| compound | space group | case | functional | electron affinity [eV] |
|---|---|---|---|---|
| AgGaO2 | Pna21 | (100) surface plane, d_slab = 13.6 Å | SCAN+rVV10 | 5.4 |
| SrS2O6 | - | Cl_S center in a sheet, 12.5% Cl doping | DFT (PBEsol) | 5.1 |